Calculated properties

When Ga₃RhRu₂ (Cmmm, orthorhombic) is calculated with DFT (r2SCAN), the ε″ (interband, 0.5 eV) is 45, the ε″ (interband, 0.75 eV) is 20, the ε″ (interband, 1 eV) is 13, the ε″ (interband, 1.25 eV) is 8.8, the ε″ (interband, 1.5 eV) is 7.0 and the ε″ (interband, 2 eV) is 9.1.

We ran DFT (r2SCAN) on Ga₄Zn₃Mg₂ (Fmmm, orthorhombic) and found that its ε″ (interband, 3 eV) is 8.4 and its ε″ (interband, 5 eV) is 1.6.

We ran DFT (r2SCAN) on Sn₄PdNi₃Ca₂ (P4̄m2, tetragonal) and found that its ε″ (interband, 3 eV) is 7.6 and its ε″ (interband, 5 eV) is 6.2.

When InAg₄Sc (P6/mmm, hexagonal) is calculated with DFT (r2SCAN), the ε″ (interband, 0.5 eV) is 96, the ε″ (interband, 0.75 eV) is 46, the ε″ (interband, 1 eV) is 31, the ε″ (interband, 1.25 eV) is 19, the ε″ (interband, 1.5 eV) is 13 and the ε″ (interband, 2 eV) is 7.6.

When BiYCeO₂ (I4mm, tetragonal) is calculated with DFT (r2SCAN), the ε″ (interband, 0.5 eV) is 15, the ε″ (interband, 0.75 eV) is 22, the ε″ (interband, 1 eV) is 4.7, the ε″ (interband, 1.25 eV) is 4.0, the ε″ (interband, 1.5 eV) is 3.2 and the ε″ (interband, 2 eV) is 3.0.

When In₄PdMg (Cmcm, orthorhombic) is calculated with DFT (r2SCAN), the ε″ (interband, 0.5 eV) is 104, the ε″ (interband, 0.75 eV) is 89, the ε″ (interband, 1 eV) is 65, the ε″ (interband, 1.25 eV) is 54, the ε″ (interband, 1.5 eV) is 44 and the ε″ (interband, 2 eV) is 29.

When Heusler Ni₂LiGe (Fm3̄m, cubic) is calculated with DFT (r2SCAN), the ε″ (interband, 0.5 eV) is 21, the ε″ (interband, 0.75 eV) is 9.1, the ε″ (interband, 1 eV) is 9.1, the ε″ (interband, 1.25 eV) is 9.9, the ε″ (interband, 1.5 eV) is 11 and the ε″ (interband, 2 eV) is 11.

We ran DFT (r2SCAN) on Ni₄SrGe₆ (I4̄2m, tetragonal) and found that its ε″ (interband, 3 eV) is 16 and its ε″ (interband, 5 eV) is 8.7.

We ran r²SCAN+rVV10 on Sr₆P₂ON (C2/m, monoclinic) and found that its ε″ (interband, 0.5 eV) is 8.2, its ε″ (interband, 0.75 eV) is 5.5, its ε″ (interband, 1 eV) is 3.5, its ε″ (interband, 1.25 eV) is 1.2, its ε″ (interband, 1.5 eV) is 0.63 and its ε″ (interband, 2 eV) is 0.24.

We ran DFT (r2SCAN) on Al₃MgY₂ (P6₃/mmc, hexagonal) and found that its ε″ (interband, 3 eV) is 16 and its ε″ (interband, 5 eV) is 6.1.

When NbMn2Al5 (I4/mmm) is calculated with DFT (r2SCAN), the ε″ (interband, 0.5 eV) is 39, the ε″ (interband, 0.75 eV) is 37, the ε″ (interband, 1 eV) is 32, the ε″ (interband, 1.25 eV) is 28, the ε″ (interband, 1.5 eV) is 29 and the ε″ (interband, 2 eV) is 23.

We ran DFT (r2SCAN) on RhAs2 (Pnnm) and found that its ε″ (interband, 3 eV) is 20 and its ε″ (interband, 5 eV) is 10.

We ran DFT (r2SCAN) on Zn₁₁CuCa (C2/m, monoclinic) and found that its ε″ (interband, 3 eV) is 12 and its ε″ (interband, 5 eV) is 4.1.

When ZrGa2Al6 (C2/m) is calculated with DFT (r2SCAN), the ε″ (interband, 3 eV) is 24 and the ε″ (interband, 5 eV) is 4.9.

We ran DFT (r2SCAN) on NiCoHfMg (F4̄3m, cubic) and found that its ε″ (interband, 0.5 eV) is 41, its ε″ (interband, 0.75 eV) is 25, its ε″ (interband, 1 eV) is 23, its ε″ (interband, 1.25 eV) is 22, its ε″ (interband, 1.5 eV) is 21 and its ε″ (interband, 2 eV) is 19.

When AgRhLa₂ (R3̄m, rhombohedral) is calculated with DFT (r2SCAN), the ε″ (interband, 3 eV) is 13 and the ε″ (interband, 5 eV) is 5.6.

When Al₃ZnTa₂ (P6₃/mmc, hexagonal) is calculated with DFT (r2SCAN), the ε″ (interband, 0.5 eV) is 62, the ε″ (interband, 0.75 eV) is 47, the ε″ (interband, 1 eV) is 23, the ε″ (interband, 1.25 eV) is 20, the ε″ (interband, 1.5 eV) is 22 and the ε″ (interband, 2 eV) is 22.

When BaNiN (P4/mmm) is calculated with DFT (r2SCAN), the ε″ (interband, 3 eV) is 5.0 and the ε″ (interband, 5 eV) is 3.5.

When Ga₂ZnAg₄Mg₂ (C2/m, monoclinic) is calculated with DFT (r2SCAN), the ε″ (interband, 3 eV) is 8.2 and the ε″ (interband, 5 eV) is 2.6.

When Ca7Pt2Au2 (Imm2) is calculated with DFT (r2SCAN), the ε″ (interband, 3 eV) is 4.1 and the ε″ (interband, 5 eV) is 4.6.

When CuTe (C2/m, monoclinic) is calculated with DFT (r2SCAN), the ε″ (interband, 0.5 eV) is 29, the ε″ (interband, 0.75 eV) is 32, the ε″ (interband, 1 eV) is 26, the ε″ (interband, 1.25 eV) is 16, the ε″ (interband, 1.5 eV) is 8.2 and the ε″ (interband, 2 eV) is 4.4.

We ran DFT (r2SCAN) on PdCu2Ga8 (C2/m) and found that its ε″ (interband, 0.5 eV) is 167, its ε″ (interband, 0.75 eV) is 112, its ε″ (interband, 1 eV) is 78, its ε″ (interband, 1.25 eV) is 52, its ε″ (interband, 1.5 eV) is 38 and its ε″ (interband, 2 eV) is 27.

We ran DFT (r2SCAN) on Zr6TaZn5 (Immm) and found that its ε″ (interband, 0.5 eV) is 53, its ε″ (interband, 0.75 eV) is 27, its ε″ (interband, 1 eV) is 29, its ε″ (interband, 1.25 eV) is 28, its ε″ (interband, 1.5 eV) is 26 and its ε″ (interband, 2 eV) is 24.

We ran DFT (r2SCAN) on Pt₃YP (I4mm, tetragonal) and found that its ε″ (interband, 0.5 eV) is 22, its ε″ (interband, 0.75 eV) is 29, its ε″ (interband, 1 eV) is 43, its ε″ (interband, 1.25 eV) is 30, its ε″ (interband, 1.5 eV) is 26 and its ε″ (interband, 2 eV) is 14.

When B2 CeTe is calculated with r²SCAN+rVV10, the ε″ (interband, 3 eV) is 6.4 and the ε″ (interband, 5 eV) is 13.

When In₄Ni (Im3̄m, cubic) is calculated with DFT (r2SCAN), the ε″ (interband, 3 eV) is 11 and the ε″ (interband, 5 eV) is 3.5.

When TaInSe₂ (P6̄m2, hexagonal) is calculated with DFT (r2SCAN), the ε″ (interband, 3 eV) is 8.7 and the ε″ (interband, 5 eV) is 11.

When Pd₅SrSb₂ (Immm, orthorhombic) is calculated with DFT (r2SCAN), the ε″ (interband, 3 eV) is 8.2 and the ε″ (interband, 5 eV) is 5.5.

We ran DFT (r2SCAN) on NbY₂La₃N₆ (C2/m, monoclinic) and found that its ε″ (interband, 3 eV) is 5.1 and its ε″ (interband, 5 eV) is 5.9.

We ran DFT (r2SCAN) on In₂PdRu (P4/mmm, tetragonal) and found that its ε″ (interband, 3 eV) is 9.6 and its ε″ (interband, 5 eV) is 8.1.

When Ru₂GeSi (P4/mmm, tetragonal) is calculated with DFT (r2SCAN), the ε″ (interband, 0.5 eV) is 21, the ε″ (interband, 0.75 eV) is 11, the ε″ (interband, 1 eV) is 8.3, the ε″ (interband, 1.25 eV) is 7.8, the ε″ (interband, 1.5 eV) is 9.4 and the ε″ (interband, 2 eV) is 13.

When RuNiCoW (Pmmm, orthorhombic) is calculated with DFT (r2SCAN), the ε″ (interband, 3 eV) is 28 and the ε″ (interband, 5 eV) is 9.3.